{"formula": "C14H15NO2S", "sg": "P-1, #2", "xc": "r²SCAN+rVV10 shifted to the HSE06 gap", "threshold energy for direct absorption of 1 per micrometer [eV]": 4.16, "calculated absorption edge offset above Eg [eV]": 0.02, "threshold energy for direct absorption of 10 per micrometer [eV]": 4.22, "α_dir(589 nm) [per μm]": 0.00, "ideal PCE at 0.5 μm absorber thickness (direct transitions only) [%]": 0.0}
{"formula": "Rb3Y3NpO8", "sg": "R-3m, #166", "xc": "r²SCAN shifted to the HSE06 gap", "threshold energy for direct absorption of 1 per micrometer [eV]": 3.59, "calculated absorption edge offset above Eg [eV]": 0.35, "threshold energy for direct absorption of 10 per micrometer [eV]": 6.22, "α_dir(589 nm) [per μm]": 0.00, "ideal PCE at 0.5 μm absorber thickness (direct transitions only) [%]": 1.3}
{"formula": "KLi2AgI4", "sg": "I-42m", "xc": "r²SCAN+rVV10 shifted to the HSE06 gap", "threshold energy for direct absorption of 1 per micrometer [eV]": 4.31, "calculated absorption edge offset above Eg [eV]": 0.12, "threshold energy for direct absorption of 10 per micrometer [eV]": 4.97, "α_dir(589 nm) [per μm]": 0.00, "ideal PCE at 0.5 μm absorber thickness (direct transitions only) [%]": 0.0}
{"formula": "BaUTiO6", "sg": "P2_1/c, #14", "xc": "r²SCAN shifted to the HSE06 gap+SOC", "threshold energy for direct absorption of 1 per micrometer [eV]": 3.60, "calculated absorption edge offset above Eg [eV]": 0.05, "threshold energy for direct absorption of 10 per micrometer [eV]": 4.06, "α_dir(589 nm) [per μm]": 0.00, "ideal PCE at 0.5 μm absorber thickness (direct transitions only) [%]": 0.8}
{"formula": "TlSrFeCl5", "sg": "C2/c, #15", "xc": "r²SCAN+U+rVV10 shifted to the HSE06 gap", "threshold energy for direct absorption of 1 per micrometer [eV]": 4.01, "calculated absorption edge offset above Eg [eV]": 0.41, "threshold energy for direct absorption of 10 per micrometer [eV]": 5.77, "α_dir(589 nm) [per μm]": 0.00, "ideal PCE at 0.5 μm absorber thickness (direct transitions only) [%]": 0.1}
{"formula": "KNbV2O8", "sg": "Pnma, #62", "xc": "r²SCAN shifted to the HSE06 gap", "threshold energy for direct absorption of 1 per micrometer [eV]": 4.04, "calculated absorption edge offset above Eg [eV]": 0.10, "threshold energy for direct absorption of 10 per micrometer [eV]": 4.21, "α_dir(589 nm) [per μm]": 0.00, "ideal PCE at 0.5 μm absorber thickness (direct transitions only) [%]": 0.0}
{"formula": "KLiBaH4", "sg": "Cmcm, #63", "xc": "r²SCAN shifted to the HSE06 gap", "threshold energy for direct absorption of 1 per micrometer [eV]": 4.43, "calculated absorption edge offset above Eg [eV]": 0.52, "threshold energy for direct absorption of 10 per micrometer [eV]": 4.76, "α_dir(589 nm) [per μm]": 0.00, "ideal PCE at 0.5 μm absorber thickness (direct transitions only) [%]": 0.0}
{"formula": "Cs3Pb2(CO3)3I", "sg": "C2/m, #12", "xc": "r²SCAN shifted to the HSE06 gap+SOC", "threshold energy for direct absorption of 1 per micrometer [eV]": 4.11, "calculated absorption edge offset above Eg [eV]": 0.13, "threshold energy for direct absorption of 10 per micrometer [eV]": 4.23, "α_dir(589 nm) [per μm]": 0.00, "ideal PCE at 0.5 μm absorber thickness (direct transitions only) [%]": 0.0}
{"formula": "RbTl2Zn2F7", "sg": "I4/mmm", "xc": "r²SCAN shifted to the HSE06 gap", "threshold energy for direct absorption of 1 per micrometer [eV]": 5.17, "calculated absorption edge offset above Eg [eV]": 0.01, "threshold energy for direct absorption of 10 per micrometer [eV]": 5.19, "α_dir(589 nm) [per μm]": 0.00, "ideal PCE at 0.5 μm absorber thickness (direct transitions only) [%]": 0.0}
{"formula": "Li2CePrO2Te2", "sg": "P4mm, #99", "xc": "r²SCAN shifted to the HSE06 gap", "remark": "4f levels left out", "threshold energy for direct absorption of 1 per micrometer [eV]": 2.92, "calculated absorption edge offset above Eg [eV]": 0.21, "threshold energy for direct absorption of 10 per micrometer [eV]": 5.20, "α_dir(589 nm) [per μm]": 0.00, "ideal PCE at 0.5 μm absorber thickness (direct transitions only) [%]": 3.3}
{"formula": "Na2AuF8", "sg": "C2/m, #12", "xc": "r²SCAN shifted to the HSE06 gap", "threshold energy for direct absorption of 1 per micrometer [eV]": 4.12, "calculated absorption edge offset above Eg [eV]": 0.65, "threshold energy for direct absorption of 10 per micrometer [eV]": 4.59, "α_dir(589 nm) [per μm]": 0.00, "ideal PCE at 0.5 μm absorber thickness (direct transitions only) [%]": 0.2}
{"formula": "K2(NO2)(NO3)", "sg": "P1", "xc": "r²SCAN shifted to the HSE06 gap", "threshold energy for direct absorption of 1 per micrometer [eV]": 4.33, "calculated absorption edge offset above Eg [eV]": 0.04, "threshold energy for direct absorption of 10 per micrometer [eV]": 6.34, "α_dir(589 nm) [per μm]": 0.00, "ideal PCE at 0.5 μm absorber thickness (direct transitions only) [%]": 0.0}
{"formula": "C9H13Cl2CoNS2", "sg": "P-1, #2", "xc": "r²SCAN+rVV10 shifted to the HSE06 gap", "threshold energy for direct absorption of 1 per micrometer [eV]": 3.56, "calculated absorption edge offset above Eg [eV]": 0.05, "threshold energy for direct absorption of 10 per micrometer [eV]": 5.06, "α_dir(589 nm) [per μm]": 0.00, "ideal PCE at 0.5 μm absorber thickness (direct transitions only) [%]": 0.6}
{"formula": "Ca2InVO6", "sg": "P2_1/c, #14", "xc": "r²SCAN shifted to the HSE06 gap", "threshold energy for direct absorption of 1 per micrometer [eV]": 3.41, "calculated absorption edge offset above Eg [eV]": 0.10, "threshold energy for direct absorption of 10 per micrometer [eV]": 3.53, "α_dir(589 nm) [per μm]": 0.00, "ideal PCE at 0.5 μm absorber thickness (direct transitions only) [%]": 1.6}
{"formula": "Ni5ZrO4(BO3)2", "sg": "Pmc21", "xc": "r²SCAN+U shifted to the HSE06 gap", "threshold energy for direct absorption of 1 per micrometer [eV]": 3.64, "calculated absorption edge offset above Eg [eV]": 0.68, "threshold energy for direct absorption of 10 per micrometer [eV]": 4.17, "α_dir(589 nm) [per μm]": 0.00, "ideal PCE at 0.5 μm absorber thickness (direct transitions only) [%]": 0.7}
{"formula": "Cs4Sr3F10", "sg": "I4/mmm, #139", "xc": "r²SCAN shifted to the HSE06 gap", "threshold energy for direct absorption of 1 per micrometer [eV]": 8.07, "calculated absorption edge offset above Eg [eV]": 0.13, "threshold energy for direct absorption of 10 per micrometer [eV]": 9.23, "α_dir(589 nm) [per μm]": 0.00, "ideal PCE at 0.5 μm absorber thickness (direct transitions only) [%]": 0.0}
{"formula": "C4H10ClNO", "sg": "P-1, #2", "xc": "r²SCAN+rVV10 shifted to the HSE06 gap", "threshold energy for direct absorption of 1 per micrometer [eV]": 7.12, "calculated absorption edge offset above Eg [eV]": 0.21, "threshold energy for direct absorption of 10 per micrometer [eV]": 7.30, "α_dir(589 nm) [per μm]": 0.00, "ideal PCE at 0.5 μm absorber thickness (direct transitions only) [%]": 0.0}
{"formula": "Cs5AtBr4", "sg": "Immm, #71", "xc": "r²SCAN shifted to the HSE06 gap+SOC", "threshold energy for direct absorption of 1 per micrometer [eV]": 4.10, "calculated absorption edge offset above Eg [eV]": 0.26, "threshold energy for direct absorption of 10 per micrometer [eV]": 5.16, "α_dir(589 nm) [per μm]": 0.00, "ideal PCE at 0.5 μm absorber thickness (direct transitions only) [%]": 0.1}
{"formula": "YP5O14", "sg": "C2/c, #15", "xc": "r²SCAN shifted to the HSE06 gap", "threshold energy for direct absorption of 1 per micrometer [eV]": 8.39, "calculated absorption edge offset above Eg [eV]": 0.90, "threshold energy for direct absorption of 10 per micrometer [eV]": 8.69, "α_dir(589 nm) [per μm]": 0.00, "ideal PCE at 0.5 μm absorber thickness (direct transitions only) [%]": 0.0}
{"formula": "Li4AgCrCl8", "sg": "Cmmm, #65", "xc": "r²SCAN+U shifted to the HSE06 gap", "threshold energy for direct absorption of 1 per micrometer [eV]": 3.03, "calculated absorption edge offset above Eg [eV]": 0.08, "threshold energy for direct absorption of 10 per micrometer [eV]": 3.21, "α_dir(589 nm) [per μm]": 0.00, "ideal PCE at 0.5 μm absorber thickness (direct transitions only) [%]": 3.2}
{"formula": "Ti2Si2O7", "sg": "C2/m, #12", "xc": "r²SCAN+U shifted to the HSE06 gap", "threshold energy for direct absorption of 1 per micrometer [eV]": 3.26, "calculated absorption edge offset above Eg [eV]": 0.10, "threshold energy for direct absorption of 10 per micrometer [eV]": 5.20, "α_dir(589 nm) [per μm]": 0.00, "ideal PCE at 0.5 μm absorber thickness (direct transitions only) [%]": 1.5}
{"formula": "CsUF6", "sg": "R-3, #148", "xc": "r²SCAN+U shifted to the HSE06 gap", "threshold energy for direct absorption of 1 per micrometer [eV]": 6.65, "calculated absorption edge offset above Eg [eV]": 2.32, "threshold energy for direct absorption of 10 per micrometer [eV]": 7.04, "α_dir(589 nm) [per μm]": 0.00, "ideal PCE at 0.5 μm absorber thickness (direct transitions only) [%]": 0.0}
{"formula": "AlOBr", "sg": "Pca2_1, #29", "xc": "r²SCAN+rVV10 shifted to the HSE06 gap", "threshold energy for direct absorption of 1 per micrometer [eV]": 4.64, "calculated absorption edge offset above Eg [eV]": 0.26, "threshold energy for direct absorption of 10 per micrometer [eV]": 6.56, "α_dir(589 nm) [per μm]": 0.00, "ideal PCE at 0.5 μm absorber thickness (direct transitions only) [%]": 0.0}
{"formula": "Na2Pd(SO4)2", "sg": "P-1, #2", "xc": "r²SCAN shifted to the HSE06 gap", "threshold energy for direct absorption of 1 per micrometer [eV]": 4.00, "calculated absorption edge offset above Eg [eV]": 0.21, "threshold energy for direct absorption of 10 per micrometer [eV]": 4.10, "α_dir(589 nm) [per μm]": 0.00, "ideal PCE at 0.5 μm absorber thickness (direct transitions only) [%]": 0.1}
{"formula": "NaDySe2", "sg": "R-3m, #166", "xc": "r²SCAN+rVV10 shifted to the HSE06 gap", "remark": "4f levels left out", "threshold energy for direct absorption of 1 per micrometer [eV]": 3.66, "calculated absorption edge offset above Eg [eV]": 1.04, "threshold energy for direct absorption of 10 per micrometer [eV]": 3.72, "α_dir(589 nm) [per μm]": 0.00, "ideal PCE at 0.5 μm absorber thickness (direct transitions only) [%]": 0.5}
{"formula": "C15H9BrCrO3", "sg": "P-1, #2", "xc": "r²SCAN+rVV10 shifted to the HSE06 gap", "threshold energy for direct absorption of 1 per micrometer [eV]": 3.73, "calculated absorption edge offset above Eg [eV]": 0.04, "threshold energy for direct absorption of 10 per micrometer [eV]": 3.81, "α_dir(589 nm) [per μm]": 0.00, "ideal PCE at 0.5 μm absorber thickness (direct transitions only) [%]": 0.4}
{"formula": "downeyite (SeO2)", "xc": "r²SCAN+rVV10 shifted to the HSE06 gap", "threshold energy for direct absorption of 1 per micrometer [eV]": 5.34, "calculated absorption edge offset above Eg [eV]": 0.28, "threshold energy for direct absorption of 10 per micrometer [eV]": 5.49, "α_dir(589 nm) [per μm]": 0.00, "ideal PCE at 0.5 μm absorber thickness (direct transitions only) [%]": 0.0}
{"formula": "SrMg2I6", "sg": "C2/m, #12", "xc": "r²SCAN+rVV10 shifted to the HSE06 gap", "threshold energy for direct absorption of 1 per micrometer [eV]": 4.45, "calculated absorption edge offset above Eg [eV]": 0.13, "threshold energy for direct absorption of 10 per micrometer [eV]": 5.08, "α_dir(589 nm) [per μm]": 0.00, "ideal PCE at 0.5 μm absorber thickness (direct transitions only) [%]": 0.0}
{"formula": "CaPdO3", "sg": "R-3, #148", "xc": "r²SCAN shifted to the HSE06 gap", "threshold energy for direct absorption of 1 per micrometer [eV]": 3.07, "calculated absorption edge offset above Eg [eV]": 0.03, "threshold energy for direct absorption of 10 per micrometer [eV]": 3.23, "α_dir(589 nm) [per μm]": 0.00, "ideal PCE at 0.5 μm absorber thickness (direct transitions only) [%]": 3.8}
{"formula": "Li5TcN4", "sg": "Pmmn", "xc": "r²SCAN shifted to the HSE06 gap", "threshold energy for direct absorption of 1 per micrometer [eV]": 3.60, "calculated absorption edge offset above Eg [eV]": 0.26, "threshold energy for direct absorption of 10 per micrometer [eV]": 3.77, "α_dir(589 nm) [per μm]": 0.00, "ideal PCE at 0.5 μm absorber thickness (direct transitions only) [%]": 0.9}
{"formula": "MnGaF5", "sg": "C2/c, #15", "xc": "r²SCAN+U shifted to the HSE06 gap", "threshold energy for direct absorption of 1 per micrometer [eV]": 5.94, "calculated absorption edge offset above Eg [eV]": 1.02, "threshold energy for direct absorption of 10 per micrometer [eV]": 7.96, "α_dir(589 nm) [per μm]": 0.00, "ideal PCE at 0.5 μm absorber thickness (direct transitions only) [%]": 0.0}
{"formula": "RaGe6N8", "sg": "Imm2, #44", "xc": "r²SCAN shifted to the HSE06 gap", "threshold energy for direct absorption of 1 per micrometer [eV]": 4.60, "calculated absorption edge offset above Eg [eV]": 0.38, "threshold energy for direct absorption of 10 per micrometer [eV]": 4.66, "α_dir(589 nm) [per μm]": 0.00, "ideal PCE at 0.5 μm absorber thickness (direct transitions only) [%]": 0.0}